monoclinic Na3Ag2Cu(CN)6 (space group C2/m)
functional: HSE06 hybrid DFT
calculated bandgap energy: 3.6 eV

orthorhombic RbAuS (space group Pmma)
functional: r2SCAN meta-GGA
density: 5.70 g/cm^3
formation energy ΔEcp relative to the most competing phases: 35 meV atom⁻¹
atomization energy per atom: 3.22 eV per atom

monoclinic Tl2Hg3Se3S (space group C2)
functional: r2SCAN+rVV10
magnetic moment: 0.0 μB per atom

WOSCl2 (space group Imm2)
functional: vdW-DF3-opt2
magnetic moment: 0.0 μB per atom

tetragonal Pb2InI5 (space group I4/mcm)
functional: HSE06 hybrid DFT
calculated smallest direct gap: 2.45 eV

Cs3Tl2Cl9 (space group R-3c)
functional: r2SCAN+rVV10
formation energy from the elements: -1.6 eV per atom

monoclinic Lu4B2O9 (space group P21/m)
functional: r2SCAN meta-GGA
optical dielectric constant calculated with r2SCAN: 3.48

hexagonal Hf2Co3Si (space group P63/mmc)
functional: r2SCAN meta-GGA
magnetic moment: 0.0 μB per atom

monoclinic Cs4HgBi2 (space group P21/m)
functional: r2SCAN+rVV10
cell volume per atom: 49 Å³/atom

NiCoPt2O6 (space group R3)
functional: r2SCAN+U
density: 9.52 g/cm^3
formation energy ΔEcp relative to the most competing phases: 52 meV atom⁻¹

tetragonal Rb2NiPdF6 (space group I4/mmm)
functional: HSE06 hybrid DFT
magnetic moment: 0.0 μB per atom

cubic Li2Pt (space group Fm-3m)
functional: r2SCAN meta-GGA
density: 6.79 g/cm^3
atomization energy per atom: 3.17 eV per atom